LAK gives LaOs2B2 [Fddd] (relaxed using the r2SCAN functional, a the shortest axis and c the longest) a Sharvin conductance per unit area through the (001) plane of 0.310 ×10¹⁵ S/m², a Sharvin conductance per unit area through the (100) plane of 0.192 ×10¹⁵ S/m², a Sharvin conductance per unit area through the (010) plane of 0.339 ×10¹⁵ S/m², a Sharvin conductance per unit area through the (110) plane of 0.250 ×10¹⁵ S/m², a Sharvin conductance per unit area through the (101) plane of 0.257 ×10¹⁵ S/m² and a Sharvin conductance per unit area through the (011) plane of 0.340 ×10¹⁵ S/m².